DFT results

## pyrite-type PbO2, rhodium atom occupying a lead lattice site, 1 of 8 replaced
OFR2 results
remark: doubtful: it includes the strain energy of another functional's geometry
energy of substitution: 0.7 eV

## tetragonal intermetallic ScIrAu2 in P4/mmm, no. 123, hafnium atom occupying a scandium lattice site, 1 of 8 replaced
r²SCAN+SOC results
remark: doubtful: it includes the strain energy of another functional's geometry
energy of substitution: 0.4 eV

## tetragonal Ga7As2Sb5 in I-4m2, no. 119, germanium atom occupying an antimony lattice site (site 3 of 3), 1 of 10 replaced
DFT (PBEsol) results
energy of substitution: 0.4 eV

## Y4ScSe4 in I4/m, Lu substituting for Y, 1 in 16
PET-MAD-S 1.6 (machine-learned potential) results
energy of substitution: 0.3 eV

## tetragonal intermetallic MgSn3 in I4/mmm, no. 139, gallium atom occupying a tin lattice site (site 2 of 2), 1 of 24 replaced
MACE-MPA-0 (machine-learned potential) results
energy of substitution: 0.0 eV

## hexagonal intermetallic Cu3Sn2Bi in P6_3/mmc, no. 194, antimony atom occupying a tin lattice site, 1 of 12 replaced
SG4 results
remark: doubtful: it includes the strain energy of another functional's geometry
energy of substitution: 0.1 eV

## Hf2NbMo3 in R-3m, W substituting for Hf, 1 in 8
DFT (PBEsol) results
energy of substitution: 1.3 eV

## monoclinic YScMn2CSi2 in Cm, no. 8, nickel atom occupying a manganese lattice site (site 1 of 2), 1 of 8 replaced
DFT (PBEsol) results
energy of substitution: -0.2 eV

## monoclinic SnGe9Si2 in Cm, no. 8, gallium atom occupying a germanium lattice site (site 4 of 9), 1 of 27 replaced
r2SCAN meta-GGA results
energy of substitution: 0.1 eV

## tetragonal cobalt nickel silicide Co3NiSi8 in P4/mmm, no. 123, iron atom occupying a cobalt lattice site (site 1 of 2), 1 of 12 replaced
DFT (PBEsol) results
energy of substitution: 0.5 eV

## orthorhombic Li2SiO3 in Cmc2_1, no. 36, aluminum atom occupying a silicon lattice site, 1 of 6 replaced
WC results
remark: doubtful: it includes the strain energy of another functional's geometry
energy of substitution: 2.6 eV

## BaCuAs in P213, Ca substituting for Ba, 1 in 16
r²SCAN+rVV10 results
energy of substitution: 0.4 eV

## tetragonal barium titanium molybdenum oxide Ba2TiMoO6 in I4/mmm, no. 139, sulfur atom occupying an oxygen lattice site, 1 of 18 replaced
HSE06 hybrid DFT results
remark: doubtful: the cells may differ in a second way, such as a distortion that only some of them made, so their differences needn't come from the stated change
energy of substitution: 3.7 eV

## monoclinic LiTiP2O7 in P2_1, no. 4, germanium atom occupying a phosphorus lattice site (site 2 of 2), 1 of 8 replaced
DFT (PBEsol) results
energy of substitution: 1.1 eV

## tetragonal CuAl3P2Se2 in P-4m2, no. 115, tin atom occupying a phosphorus lattice site, 1 of 8 replaced
r2SCAN meta-GGA results
energy of substitution: 3.0 eV

## monoclinic cadmium mercury telluride CdHg2Te3 in Pm, no. 6, gold atom occupying a cadmium lattice site (site 1 of 2), 1 of 4 replaced
r²SCAN+SOC results
remark: doubtful: it includes the strain energy of another functional's geometry
energy of substitution: 1.3 eV